First-principles data

FePt6Al [#123] | DFT (r2SCAN) | magnetic moment: 0.00 μ_B/atom
FrCuUSe3 [Cmcm] | hybrid DFT (HSE06) | theoretical direct band gap: 2.22 eV
TaSe2S [Cmcm] | r2SCAN+rVV10 | DOS(EF): 0.37 per eV per atom
scandium(III) telluride [#12] | r2SCAN+rVV10 shifted to the HSE06 gap | long-wavelength refractive index: 3.27 | electronic part of the relative permittivity (εel): 10.7 | index of refraction at 589 nm: 4.41 | optical birefringence (λ → ∞): 0.075 | refractive-index anisotropy at 589 nm: 0.397 | direct optical absorption onset E_onset at 1 μm⁻¹: 1.59 eV
B2 LuMg [Pm-3m] | DFT (r2SCAN) | Im ε_inter at ħω = 0.5 eV: 17 | Im ε_inter at ħω = 0.75 eV: 20 | Im ε_inter at ħω = 1 eV: 15 | Im ε_inter at ħω = 1.25 eV: 22 | Im ε_inter at ħω = 1.5 eV: 25 | Im ε_inter at ħω = 2 eV: 15
Ca5Pt3 [I4/mcm] | DFT (r2SCAN) | average Bader charge of Ca: 1.29 e | average Bader charge of Pt: -2.16 e
C5H10N3O4P [P-1] | r2SCAN+rVV10 | mean Bader atomic volume of carbon: 8.5 Å³ | mean Bader atomic volume of hydrogen: 4.0 Å³ | mean Bader atomic volume of phosphorus: 2.9 Å³ | mean Bader atomic volume of oxygen: 17.4 Å³ | mean Bader atomic volume of nitrogen: 15.1 Å³
Ra2EuWO6 [#225] | DFT (r2SCAN) | average Bader charge of Ra: 1.62 e | average Bader charge of Eu: 1.73 e | average Bader charge of W: 3.03 e | average Bader charge of O: -1.33 e
CrMn2FeN [P4/mmm] | DFT (r2SCAN) | DOS(EF): 0.65 per eV per atom
MgPt7Sb2 [I4/mmm] | DFT (r2SCAN) | average Bader charge of Mg: 1.67 e | average Bader charge of Pt: -0.52 e | average Bader charge of Sb: 0.97 e
Ba2YSe3 [#12] | r2SCAN+rVV10 | average Bader charge of Ba: 1.30 e | average Bader charge of Y: 1.88 e | average Bader charge of Se: -1.49 e
C10H10N8Ni [#2] | r2SCAN+rVV10 | hole effective mass mh* at 4° from [100]: 14 m₀
Hf2Ir [#227] | DFT (r2SCAN) | CIELAB lightness: 75 | redness (a*): 5 | colour coordinate b*: 0.00 | CIELAB chroma: 5
Cr4VTe8 [#164] | r2SCAN+rVV10 | μ_V: 2.00 Bohr magnetons
CsLaO2 [P63/mmc] | DFT (r2SCAN) | average Bader charge of Cs: 0.78 e | average Bader charge of La: 2.06 e | average Bader charge of O: -1.42 e
BaSc(AsO4)2 [#12] | DFT (r2SCAN) | convex hull distance ΔE_hull: 98 meV atom⁻¹ | energy of cohesion: 5.06 eV/atom | density ρ: 3.97 g/cm³